DFT results

At the r²SCAN + SOC level, TlFeO₃ [Pnma] shows a local orbital moment on Fe for spin quantisation along the c axis of 0.017 μ_B and a Fe orbital moment for magnetization along the a axis of 0.017 μ_B. According to r²SCAN, 193Ir Mössbauer spectroscopy of TaCoIr [C2/m] has an Ir Mössbauer ΔEQ of -1.25 mm/s, an electric field gradient Vzz at Ir of -7.82 ×10²¹ V/m² and an Ir quadrupolar asymmetry parameter ηQ of 0.48. At the r²SCAN level, Ba₈IrAu₃ [C222] shows an electric field gradient Vzz at Ir of -2.12 ×10²¹ V/m², an Ir quadrupolar asymmetry parameter ηQ of 0.31, an Ir quadrupolar coupling magnitude of 41.8 MHz and a highest zero-field quadrupole resonance frequency of the Ir nuclei of 21.2 MHz. According to HSE06 + SOC, Ca₆Ge₂NF [Fm3̄m] has a S (undoped, 300 K) of -23 μV/K. At the r²SCAN+rVV10 with HSE06 band edges level, I41md NbP(001) on Fm-3m Cs2TeBr6(100) (remark: this method failed a lab check: a barrier's change between two metals on one substrate) shows an n-type SBH of 0.77 eV. At the r²SCAN with HSE06 band edges level, Co replacing Y in YVO₄ [Cmcm] shows a no-phonon line energy for hole trapping by the defect in charge state -1 of 2.44 eV, an E_rel (h⁺ capture at q = -1) of 0.73 eV, an avg. phonon energy (h⁺ capture at q = -1) of 83 meV, a peak photon energy emitted if hole capture by the -1 charge state is radiative of 1.71 eV and an emission FWHM at 300 K for hole capture in charge state -1 of 0.60 eV. According to r²SCAN + SOC, p-type carriers in LaAs₂P₃ [P2₁/m] (remark: The undoped crystal's own electrons and holes change the coefficient by 10 μV/K or more up to 10²⁰ per cm³ at 300 K, up to 10²⁰ at 600 K and up to 10²⁰ at 900 K, and the second set's often at heavier doping and lower temperature too. Those values, of which some even have their sign reversed, hang on the overlap, and on giving electrons and holes the same relaxation time. r2SCAN can close a real gap. HSE06 gives these bands a gap of 0.09 eV) has a thermoelectric power at 600 K and a carrier density of 1e+18 cm⁻³ of -1 μV/K. In experiments on Y (P63/mmc), the C66 is 24.7 GPa. According to vdW-DF-cx, hcp Y has a single-crystal elastic constant C66 of 26.1 GPa. At the r²SCAN + SOC level, CoIrPt₆ [I4/mmm] shows a magnetocrystalline anisotropy constant of 0.032 MJ/m³ and a magnetic anisotropy energy (MAE) of 0.023 meV per magnetic atom. According to r²SCAN, SrTiGe₂O₇ [C2] has an rms displacement u_rms of Sr along [100] at T = 298 K of 0.091 Å, an rms vibrational amplitude of Sr in the b direction at 298 K of 0.072 Å, an rms displacement of Sr along c at 298 K of 0.106 Å, an rms displacement u_rms of Ti along [100] at T = 298 K of 0.064 Å, an rms vibrational amplitude of Ti in the b direction at 298 K of 0.068 Å and an rms displacement of Ti along c at 298 K of 0.066 Å. According to r²SCAN, TiCoIr₂ [P4/mmm] has a Néel temperature of 380 K. According to r²SCAN + SOC, CaRhIn₄ [Pmma] (remark: The undoped crystal's own electrons and holes change the coefficient by 10 μV/K or more up to 10²⁰ per cm³ at 300 K, up to 10²¹ at 600 K and up to 10²¹ at 900 K, and the second set's often at heavier doping and lower temperature too. Those values hang on the overlap, and on giving electrons and holes the same relaxation time. HSE06 gives these bands no gap) has an undoped thermopower at 300 K with ∇T along a of 2 μV/K, an undoped thermopower at 600 K with ∇T along a of 7 μV/K, an undoped thermopower at 900 K with ∇T along a of 12 μV/K, an intrinsic b-axis thermopower at 300 K of 2 μV/K, an intrinsic b-axis thermopower at 600 K of 3 μV/K and an intrinsic b-axis thermopower at 900 K of 5 μV/K. At the r²SCAN+rVV10 shifted to the HSE06 gap level, C₉H₁₀N₂S₂ [P1̄] shows an Abbe's number of 7.7. At the r²SCAN + SOC level, TaV₄Al₃ [Pmmm] shows a magnetocrystalline anisotropy constant of 0.11 MJ/m³ and a magnetic anisotropy energy (MAE) of 0.021 meV per magnetic atom. At the HSE level, K3ErBi2Te6 [C2/m] (remark: 4f levels left out) shows a calculated band gap with SOC of 1.50 eV and a calculated min. direct gap (incl. SOC) of 1.69 eV. According to r²SCAN, InPO₄·2H₂O [P2₁/c] (at 300 K) has a b-axis lattice thermal conductivity of a single 100 nm grain of 1.8 W/m·K. According to r²SCAN, La₂Sc₂Si₂N [I4/mmm] has an energy above hull (E_hull) of 0.0 meV/atom, an E_coh per atom of 5.51 eV atom⁻¹, a N(EF) of 0.30 per eV per atom and a band value of the electronic specific heat coefficient of 4.97 mJ/(mol K²). According to r²SCAN + SOC, Ba₂PbIrO₆ [C2/m] has a μ_orb of Ir (spins ∥ [0.63 0 1]) of 0.003 μ_B and an Ir orbital magnetic moment (spin quantization axis along b) of -0.003 μ_B. At the r²SCAN+rVV10 level, the 237Np Mössbauer spectrum of NpNCl [R-3m] shows a Np isomer shift relative to NpAl₂ of -8 mm/s. According to r²SCAN + SOC, Fe₂CoNi₈ [C2/m] has a Fe orbital magnetic moment (spin quantization axis along b) of 0.053 μ_B, a m_orb(Fe) for M ∥ [1 0 4̄] of 0.055 μ_B and a m_orb(Co) for M ∥ [1 0 4̄] of 0.092 μ_B. According to r²SCAN+rVV10, Cs₄IrH₆ [R3̄c] has an electric field gradient Vzz at Ir of -0.10 ×10²¹ V/m², an Ir quadrupolar asymmetry parameter ηQ of 0.00, an Ir quadrupolar coupling magnitude of 1.94 MHz and a highest zero-field quadrupole resonance frequency of the Ir nuclei of 0.972 MHz. At the r²SCAN with HSE06 band edges level, Ru replacing Ti in rutile TiO₂ (in the growth that favours it most) shows a defect formation energy at the valence band maximum (q = +1) of -1.34 eV, a defect formation energy at the valence band maximum (q = 0) of 0.37 eV, a defect formation energy at the valence band maximum (q = -1) of 2.55 eV and a defect formation energy at the valence band maximum (q = -2) of 5.04 eV. According to r²SCAN, a neutral Ba-site vacancy in BaSrTa₂O₇ [Immm] (Ba-rich) has an unrelaxed formation energy E_f of 11.32 eV. At the r²SCAN level, 193Ir Mössbauer spectroscopy of K₃IrO₅ [P3₁21] shows an Ir Mössbauer ΔEQ of -10.95 mm/s, an electric field gradient Vzz at Ir of -71.0 ×10²¹ V/m² and an Ir quadrupolar asymmetry parameter ηQ of 0.06. At the r²SCAN+U level, gillespite-type SrCrSi₄O₁₀ (at 300 K) shows a κL of 1.8 W/m·K, a κ_lat without phonon-isotope scattering of 1.8 W/m·K, a κL at 100 nm grain size of 1.7 W/m·K, a lattice thermal diffusivity of 0.91 mm²/s and a heat-capacity-weighted anharmonic phonon linewidth as a percentage of frequency of 3.4. According to r²SCAN + SOC, CuPS3 [P42/mnm] (remark: The undoped crystal's own electrons and holes change the coefficient by 10 μV/K or more up to 10¹⁸ per cm³ at 900 K, and the second set's often at heavier doping and lower temperature too. Those values hang on the gap, and on giving electrons and holes the same relaxation time. r2SCAN usually makes a gap too narrow) has an intrinsic σ/τ along the a axis at 600 K of 2e-05 ×10¹⁸ per Ω m s and a conductivity-to-relaxation-time ratio (undoped, c direction, 600 K) of 4.3e-06 ×10¹⁸ per Ω m s. According to r²SCAN, Ti₂IrZn₂ [Cmmm] has an Ir quadrupolar coupling magnitude of 61.8 MHz and a highest zero-field quadrupole resonance frequency of the Ir nuclei of 31.8 MHz. At the r²SCAN + SOC level, Ca₂CdAs₂ [Cmc2₁] shows an intrinsic electrical conductivity divided by the relaxation time at 600 K of 7.2e-06 ×10¹⁸ per Ω m s. At the HSE06 + SOC level, LaCuOTe [P4/nmm] shows an intrinsic thermopower at 900 K with a scattering rate proportional to the density of states of 108 μV/K. According to r²SCAN, Os₃Sn₇ [Im3̄m] has an electric field gradient Vzz at Os of -16.0 ×10²¹ V/m², an Os quadrupolar asymmetry parameter ηQ of 0.00, an Os quadrupolar coupling magnitude of 333 MHz and a highest zero-field quadrupole resonance frequency of the Os nuclei of 166 MHz. At the r²SCAN + SOC level, ZrTi3Fe2 [P4/mmm] shows a spin-only magnetisation of 0.05 T. At the r²SCAN level, 193Ir Mössbauer spectroscopy of Na₄IrO₄ [I4/m] shows an Ir Mössbauer ΔEQ of 8.35 mm/s, an electric field gradient Vzz at Ir of 54.1 ×10²¹ V/m² and an Ir quadrupolar asymmetry parameter ηQ of 0.00.